| formula | space group | system | method | remark | result |
|---|---|---|---|---|---|
| (101)-oriented Mg4 Sr5 Zn1 surface | P4/mmm | 4.0 Å thick layer | PBEsol | - | surface energy 0.6 J/m² |
| Fe1 Nb2 | I4/mcm | - | PBEsol | - | bulk modulus 212 GPa |
| Cu4 In1 Tb1 | F4̄3m | Ag_Cu defect, 1 out of 16 | LDA+U | - | density of states within about 0.4 eV of the Fermi level 0.195 states/eV per atom; spin polarisation near the Fermi level -6.10 %; net spin moment of the cell 24.08 μB; largest spin moment on one atom 5.936 μB |
| Ga3AlN4 | Pmm2 | O substituting for N (next to 1 Al and 3 Ga), 1 in 16 | r2SCAN | doubtful | net spin moment of the cell 0.305 μB; largest spin moment on one atom 0.014 μB |
| Ag1 Al3 Y4 | - | (110) thin film, ≈10 Å thick, Al → Ga substitution at the outermost Al sites | PBEsol | - | work function 3.4 eV |
| (110)-oriented C1 Cr3 Ga1 surface | Cmcm | 5.4 Å thick layer | r2SCAN | doubtful | work function 4.1 eV |
| Ca1 Pb3 | Pm3̄m | - | rev-vdW-DF2 | doubtful | density of states within about 0.4 eV of the Fermi level 0.493 states/eV per atom |
| O6 Ti2 W1 | C222 | Sc_W defect, 1 out of 4 | PBEsol | - | density of states within about 0.4 eV of the Fermi level 0.360 states/eV per atom; spin polarisation near the Fermi level 16.98 %; net spin moment of the cell 4.128 μB; largest spin moment on one atom 0.359 μB |
| Al2BP2As | I-4m2 | Ge substituting for P, 1 in 18 | SOGGA | doubtful: it includes the strain energy of another functional's geometry | substitution energy 1.4 eV |
| Al3 Ba1 Mn1 | Pm3̄m | - | PET-OMat-S (machine-learned potential) | - | shear modulus (Hill average) 46.49 GPa; Young's modulus (Hill average) 112.4 GPa; elastic constant C11 171.8 GPa; elastic constant C12 10.66 GPa; elastic constant C44 31.62 GPa; Poisson's ratio (Hill average) 0.209 |
| Co1 Sc1 Sn4 | Fmmm | Fe_Co defect, 1 out of 4 | r2SCAN | doubtful: the cells may be in different spin or electronic states, so their differences needn't come from the stated change | lattice constant c 12.57 Å; mean distance from the doped site to its 8 nearest neighbours 2.771 Å; change in volume per atom 1.010 % |
| In1 Ni6 Ta1 | P4/mmm | v_Ni⁰ defect (next to 8 Ni and 4 Ta), periodic cell with 32 atoms | PBEsol | doubtful: the average over energy may be far from the value at the Fermi level itself, and can even change the other way | density of states within about 0.4 eV of the Fermi level 0.445 states/eV per atom |
| Cu7 Pt5 | C2/m | Cu_Pt⁰ defect (site 3 of 3), supercell size: 36 atoms, chemical potential limit: Pt-rich | MACE-MPA-0 (machine-learned potential) | - | formation energy 0.3 eV |
| Al1 S2 Sn1 | R3̄m | - | MACE-MPA-0 (machine-learned potential) | - | volume 21 Å³ per atom |
| In2 Mg1 O6 Sn1 | R3 | v_Sn⁰ defect, periodic cell with 40 atoms | r2SCAN | - | net spin moment of the cell 4.001 μB; largest spin moment on one atom 0.612 μB |
| (010)-oriented Cd1 O3 Zn2 surface | Cc | 10.1 Å thick layer | HISS | - | electron affinity 4.0 eV |
| Cr1 Cu1 S2 | R3m | v_Cr⁰ defect, 28-atom host supercell, chemical potentials taken from the elemental phases | PET-OMat-S (machine-learned potential) | - | formation energy 2.2 eV |
| Co2 Ge2 Ni5 Ru1 Si6 | P1 | - | r2SCAN | - | volume 12 Å³ per atom |
| Co3NiAl4 | P4/mmm | neutral Ni vacancy, 32-atom cell | r2SCAN+rVV10 | doubtful | density of states within about 0.4 eV of the Fermi level 0.336 states/eV per atom; spin polarisation near the Fermi level 13.27 %; net spin moment of the cell 1.802 μB; largest spin moment on one atom 0.750 μB |
| Ba3 O5 Si1 | P4̄3m | - | AM05 | - | computed widest gap near the Fermi level 3.158 eV; computed gap between filled and empty levels 3.158 eV |
| (100)-oriented In1 Ni2 Pu2 surface | P4/mbm | 10.6 Å thick layer | PBEsol | not the ground state | work function 3.1 eV |
| S3 Sb4 Te3 | P2/m | - | r2SCAN+D3(BJ) | - | volume 28 Å³ per atom |
| As1 Cu1 Sr1 | - | (112̄0) thin film, around 8 Å in thickness, indices relative to the ordered structure's axes | HSE06 | doubtful: this k-mesh is coarse for a metal | electron affinity 2.7 eV |
| (112̄0)-oriented Al1 N2 Ti1 surface | R3̄m | 7.2 Å thick layer | r2SCAN | - | mean distance to the nearest neighbour 1.985 Å; distance between the film's outermost nuclei 5.678 Å; shortest distance between two atoms 1.943 Å |
| (112̄0)-oriented F6 Ga1 In1 Mn1 surface | P312 | 5.4 Å thick layer | PET-OMat-S (machine-learned potential) | - | surface energy 0.2 J/m² |
| PtAu3 | P-6m2 | Co substituting for Pt, 1 in 9 | HSE06 | doubtful: the run may have ended in a false, metastable or unconverged electronic or spin state | substitution energy -0.2 eV |
| Bi1 Ge2 Sb3 Te8 | Pm | isolated sheet, 2 monolayers | r2SCAN+rVV10 | - | mean distance to the nearest neighbour 2.954 Å; height between the outermost atoms 25.34 Å; mean spacing of the layers 14.22 Å |
| Ti5NbCo4 | P4/mmm | (110) surface, 6.3 Å film | optB88-vdW | - | net magnetic moment 0.0 μB per atom |
| (110)-oriented Fe2 In1 Nb1 surface | Fm3̄m | 6.4 Å thick layer | r2SCAN | - | work function 4.6 eV |
| YLuO3 | Cm | Ti substituting for Lu (site 2 of 3), 1 in 6 | r2SCAN | - | substitution energy 2.5 eV |
| Pb3 S2 Se1 | P4/mmm | Sn_Pb defect (next to 5 S and 1 Se), 1 out of 12 | HSE06 | doubtful: it includes the strain energy of another functional's geometry | substitution energy 0.4 eV |
| Au1 Cs2 Cu1 Se2 | C2/m | - | SG4 | doubtful: it includes the strain energy of another functional's geometry | formation energy -0.7 eV per atom |